rutile MgF2 (P42/mnm), Bi on Mg's site by hybrid DFT (HSE06) → minimum Bi–F interatomic distance in charge state -3 2.34 Å, bismuth displacement from the lattice site in the -3 charge state 1.00 Å